First-principles data

| crystal | symmetry | system | theory | result |
|---|---|---|---|---|
| tetragonal Pb2SSe (110) surface | P4/mmm, no. 123 | d_slab = 6.0 Å | PBE0@PBE | E_vac − E_VBM 5.07 eV |
| Mo2S3Se | Pm | - | r²SCAN+D3(BJ) | average spacing between neighboring layers 6.235 Å |
| tetragonal Zn3Ge (100) surface | I4/mmm, no. 139 | d_slab = 4.0 Å | PBE | computed energy band gap 0.00 eV |
| tetragonal TiCo2Al2 | I4mm, no. 107 | - | MACE-MPA-0 (machine-learned potential) | Voigt–Reuss–Hill shear modulus 67.42 GPa; aggregate Young's modulus Y (VRH) 175.8 GPa; elastic modulus C11 233.7 GPa; elastic modulus C12 107.0 GPa; elastic modulus C13 121.4 GPa; elastic modulus C33 181.3 GPa |